First-principles data

RuRhGaGe2 (space group P-4c2) / DFT (r2SCAN) / volume 15.3 Å³ per atom
Fr2CdSnPo4 (space group C2/c) / r2SCAN+rVV10 / formation energy -0.60 eV per atom
YFe4Rh2 (space group P4_2/mnm) / DFT (r2SCAN) / volume 15.6 Å³ per atom
ScV3O6 (space group P1) / r2SCAN+U / density 4.64 g/cm³
CaMnC (space group P4/nmm) / DFT (r2SCAN) / formation energy -0.10 eV per atom
K2AgBS3 (space group P-1) / r2SCAN+rVV10 / density 2.83 g/cm³ / cohesive energy 3.85 eV/atom
RbClO3 (space group R3m) / DFT (PBE) / density 2.79 g/cm³ / energy above competing phases 69 meV/atom / cohesive energy 3.04 eV/atom [measured: density 3.184 g/cm³ (293 K)]
FeScO3 (space group P6_3/mmc) / r2SCAN+U / bulk modulus 193 GPa